Within WC, Al1 B2 O6 Y1 [R-3] is found to have a theoretical bandgap energy of 5.49 eV. Within HSE06 hybrid DFT, ordered Hg0.2Mg0.8S [I-4] is found to have a theoretical bandgap energy of 3.45 eV. Within DFT-LDA, C6H18Cr2N12 [R-3] (at 4 GPa) is found to have a theoretical bandgap energy of 0.84 eV. Within HSE06 hybrid DFT, O4 Pt1 Se1 [Cmcm] is found to have a theoretical bandgap energy of 1.60 eV.